Computed values

When Si substituting for B at the (111) coherent twin boundary in BP [F4̄3m] (rotational twin, charge state +1) is calculated with PBEsol on rescaled r2SCAN geometries (VASP) (remark: not checked against measurements; uncertain by about 0.005 eV from the potential step across the fault), the dopant segregation energy at the site closest to the fault plane, taken from the side of the polar fault with the lower dopant energy, negative values meaning segregation is favored is -0.047 eV. We ran HSE06 on a defect pair of Al on the Ti site and a vacant O site in rutile TiO₂ [P4₂/mnm] (charge 0, spin 1/2, about C1 symmetry, nucleus: Ti with 6 O at 1.91 to 2.01 Å, 3.54 Å from the atom with the most spin) and found that its N↑ − N↓ in the atom's Voronoi cell is 0.020 electrons, its integrated s spin density inside the atomic PAW sphere is 0.001 electrons, its Np↑ − Np↓ in the atom's PAW sphere is 0.001 electrons and its d-projected spin magnetization within the atom's PAW sphere is 0.021 electrons. When a Co substitutional in bcc Ta is calculated with r2SCAN (remark: the same calculation in PBEsol missed its lab check), the elastic dipole P, with Pij = P δij (positive for expansion of the host) is -8.9 eV. We ran r2SCAN+rVV10 on wurtzite ZnO with Al on 12.5% of the cation sites and compensating vacancies on 6.25% of the cation sites (stress-free, one quasi-random Zn39Al6O48 cell) and found that its average volume per cation is 22.86 Å^3, its ratio of the c to the a lattice parameter is 1.604 and its mean internal coordinate u is 0.3824. When BN [F4̄3m] (tensile loading in the [110] direction, uniaxial stress state) is calculated with r2SCAN (remark: past the first instability in r2SCAN), the deformation energy ΔE at 15% strain in tension is 264.1 meV/atom, the deformation energy ΔE at 17.5% strain in tension is 337.2 meV/atom, the deformation energy ΔE at 20% strain in tension is 412.5 meV/atom, the deformation energy ΔE at 22.5% strain in tension is 488.5 meV/atom, the deformation energy ΔE at 25% strain in tension is 563.4 meV/atom and the deformation energy ΔE at 27.5% strain in tension is 635.8 meV/atom. When the reaction H₃PO₄ + Sn(OH)₃(OIn(OH)₂(H₂O)) → Sn(OH)₃(OP(O)(OH)₂) + In(OH)₃(H₂O) in aqueous solution (solutes in molecular (undissociated) form, 1 M in pure water, implicit solvation only) is calculated with ωB97M-V/C-PCM//B3LYP-D4 (remark: checked against only a few measurements), the Gibbs free energy of reaction at 25 °C is 4.8 kJ/mol. We ran r2SCAN-D4/SMD//B3LYP-D4 on the aqueous cleavage of the Si-O bond of Si(OH)3-OAl(OH)2(H2O) (a cluster model of a silicate of Al) by HF with H3O⁺ (3 further explicit waters, etchant at 1 mol/L, its parts already together, associative path) (remark: this method missed its lab check; includes the metal's uptake of water; the metal may hold too few waters; forms with a further bridge, which can be much lower, were left out) and found that its free energy of the pre-reaction complex with respect to the isolated reactants at 25 °C is -48.4 kJ/mol, its Gibbs free energy of the first transition state (Si-F bond formation) relative to the separated reactants at 25 °C is -6.2 kJ/mol, its free-energy difference at 25 °C (first intermediate, an adduct, minus separated reactants) is -11.6 kJ/mol, its Gibbs free energy of the second transition state (H transfer) relative to the separated reactants at 25 °C is 5.0 kJ/mol, its Gibbs free energy of the second intermediate (adduct) relative to the separated reactants at 25 °C is -21.6 kJ/mol and its relative Gibbs energy of TS3 (Si-O scission, 25 °C, separated reactants = 0) is -9.5 kJ/mol. We ran harmonic transition-state theory on optB88-vdW//rev-vdW-DF2 on F atom transfer from adsorbed PF₂ to the Al-terminated RuAl(100) surface, leaving PF* (remark: the same calculation in rev-vdW-DF2 missed its lab check on barriers; further bonds break past the saddle) and found that its log10 k_fwd (s⁻¹) at 200 °C is 10.8, its log10 k_fwd (s⁻¹) at 300 °C is 11.1, its log10 k_fwd (s⁻¹) at 400 °C is 11.3 and its base-10 logarithm of the per-site reverse rate constant in s⁻¹ at 300 °C and unit coverages is -3.8.